First-principles data

Within r²SCAN, CaO$_{2}$ (space group I4/mmm) is found to have a V/N of 12.0 Å³/atom.

Within mBJ, In$_{2}$AlN$_{3}$ (space group Immm) is found to have an electron band mass of 0.19 mₑ.